Formula	Space group	System	Method	Remark	Ballistic-limit G/W (chemical potential shift Δμ = -0.2 eV) [G₀/nm]	Ballistic-limit G/W (chemical potential shift Δμ = -0.1 eV) [G₀/nm]	Ballistic-limit G/W (chemical potential shift Δμ = +0.1 eV) [G₀/nm]	Ballistic-limit G/W (chemical potential shift Δμ = +0.2 eV) [G₀/nm]
Ru₂Al₃	I4/mmm, No. 139	free-standing (110) slab, 0.22 nm thick,, 1 monolayer, 300 K, transport along [11̄0]	PBEsol on rescaled r²SCAN geometries	not checked against measurements	3.48	3.69	3.77	3.53